First-principles data

* La2NiSn4 (Amm2), (010) surface, 6.8 Å film: r2SCAN work function 3.78 eV
* PtPd₃Ni₄(100) slab (I4/mmm, No. 139), 9.4 Å slab: PBEsol work function 5.17 eV
* FePt₂Ni₆(100) slab (C2/m, No. 12), 7.7 Å slab: optPBE-vdW work function 4.93 eV
* Zr2CoNi (P21/m), (010) surface, 8.0 Å film: HISS work function 3.97 eV
* V2ZnN (R-3m), (11-20) surface, 4.3 Å film: HSE06 work function 3.78 eV
* ScRu₃Sn₂(101̄0) slab (P3̄m1, No. 164), 3.9 Å slab: r2SCAN work function 3.11 eV
* Co2Ni2InSb (P-6m2), (11-20) surface, 6.4 Å film: PBEsol (remark: not the ground state) work function 4.67 eV
* AgAl3 (P4/nmm), (110) surface, 10.2 Å film: LDA work function 4.62 eV
* TiCrIrZn (F-43m), (110) surface, 10.7 Å film: PBEsol work function 4.69 eV
* HfWS4 (P21), (100) surface, 5.6 Å film: PBEsol work function 5.38 eV
* NbCo2Al3 (P4/mmm), (110) surface, 8.0 Å film: MS-PBEl work function 4.45 eV
* PdAuAl4 (P4/mmm), (101) surface, 13.7 Å film: optB88-vdW work function 4.51 eV